Calculated properties

1. CaBi₂ZrO₆ in R3, no. 146: r²SCANh theoretical bandgap energy 4.33 eV
2. MnTe2 in P63mc: HSE06 theoretical bandgap energy 0.00 eV